CsIn2 (Imma, no. 74) was studied in LDA, where its lowest optical phonon frequency at Γ (imaginary shown as negative) equals 41.71 cm^-1.